{"formula": "dissociation step *Ru(CO)₂ → *Ru(CO) + *CO on O/Ru(0001) with 11.8 O atoms per nm² already on the surface", "case": "1.02 nm² cell", "xc": "r²SCAN+rVV10//rev-vdW-DF2", "remark": "this method puts whole depositions too far uphill", "reaction energy with each species adsorbed separately [eV]": -0.02}
{"formula": "4H-SiC(0001) with each outermost Si atom capped by a single OH", "case": "reaction O-H* + MoCl5 → O-MoCl4* + HCl, 0.98 nm² cell", "xc": "rev-vdW-DF2//r²SCAN+rVV10", "remark": "not checked against measurements; on the hexagonally stacked one of this polytype's two terraces", "adsorbed-product state energy with respect to the isolated reactants [eV]": -0.31, "overall energy change of reaction from isolated reactants to isolated products [eV]": -0.02, "product desorption energy [eV]": 0.29}
{"formula": "clean TiN(100)", "case": "reaction ethanedithiol → C2H5S2* + H* (by S-H scission, on the surface's metal atoms; ethanedithiol = 1,2-ethanedithiol), 1.16 nm² cell", "xc": "r²SCAN+rVV10", "remark": "not checked against measurements", "adsorbed-product state energy with respect to the isolated reactants [eV]": -1.70}
{"formula": "amorphous SiO2 with 4.1 OH per nm²", "case": "reaction O-H* + AlMe2(OiPr) → O-AlMe(OiPr)* + CH4 (AlMe2(OiPr) = isopropoxodimethylaluminium), 1.45 nm² cell", "xc": "ωB97M-V//r²SCAN+rVV10", "remark": "not checked against measurements; one patch of a glass that a learned potential made; the slab has a lower form", "overall energy change of reaction from isolated reactants to isolated products [eV]": -3.11}
{"formula": "hydrogenated amorphous silicon carbonitride (SiCN:H) with 21% H (modelled as Si46N32C26H28)", "case": "reaction Si-C + HF → Si-F + H-C of one molecule with one Si-C bond, at one 1.91 Å bond picked as typical, with the attacked Si bonded to 2 N and 2 C, and the leaving C to 4 Si at angles of 98°, 118° and 137° to the bond", "xc": "r²SCAN+rVV10", "remark": "this method missed its lab check on reaction energies; the glass is a bond-switching model; other bonds change too; this glass's gap and easiest reactions may be those of defects", "reaction energy relative to the gas-phase molecule and the pristine glass (negative = exothermic) [eV]": -0.46}
{"formula": "amorphous HfO₂ with 6.7 OH/nm²", "case": "reaction O-H* + Hf(NMe2)4 → O-Hf(NMe2)3* + HNMe2 (Hf(NMe2)4 = tetrakis(dimethylamido)hafnium) at a full inhibitor layer of hexanethiol (bound by HexSH + OH* → C6H13S* + H2O; 4.2 per nm²), 1.19 nm² cell", "xc": "HSE06-D3(BJ)//r²SCAN+rVV10", "remark": "not checked against measurements; one patch of a glass that a learned potential made", "adsorbed-product state energy with respect to the isolated reactants [eV]": 1.67, "overall energy change of reaction from isolated reactants to isolated products [eV]": 0.04}
{"formula": "the reaction Mo(C6H6)2* → Mo(cyclo[CCHCHCHCHCH])(C6H6)* + H* on Mo/N-terminated β-Mo2N(001)", "xc": "rev-vdW-DF2", "remark": "this method puts whole depositions too far uphill", "reaction energy with each species adsorbed separately [eV]": -2.91}
{"formula": "dissociation of adsorbed MoOBr into adsorbed MoO and Br on Mo(111)", "xc": "RPBE//rev-vdW-DF2", "remark": "this method puts whole depositions too far uphill", "reaction energy with each species adsorbed separately [eV]": -0.15}
{"formula": "reaction Ti(CH3CH(CH2)CH3)F3* + H* → TiF3* + CH3CH(CH3)CH3* on Al-terminated γ-TiAl(110)", "xc": "rev-vdW-DF2", "remark": "this method puts whole depositions too far uphill", "reaction energy with each species adsorbed separately [eV]": 0.42}
{"formula": "dissociation of adsorbed W(OH) into adsorbed WO and H on W(110)", "xc": "rev-vdW-DF2", "remark": "this method puts whole depositions too far uphill", "reaction energy with each species adsorbed separately [eV]": -0.62}
{"formula": "amorphous TiO₂ with 4.1 OH/nm²", "case": "reaction O-H* + MoCl5 → O-MoCl4* + HCl at a full inhibitor layer of acetic acid (bound by AcOH + OH* → C2H3O2* + H2O; 4.1 per nm²), less one molecule per cell,, 1.46 nm² cell", "xc": "rev-vdW-DF2//r²SCAN+rVV10", "remark": "not checked against measurements; one patch of a glass that a learned potential made", "overall energy change of reaction from isolated reactants to isolated products [eV]": -0.88}
{"formula": "elementary step CHCHCHCHC* → CHCHCHC* + CH* on NiAl(110) with mixed Al/Ni termination", "xc": "RPBE//rev-vdW-DF2", "remark": "not checked against measurements", "reaction energy with each species adsorbed separately [eV]": 0.60}